Simulation summary

Formula; Symmetry; System; Method; Surface energy γ [J/m^2]
MgHg2(100) surface; I4/mmm; 3.9 Å thick layer; DFT-PBE; 0.44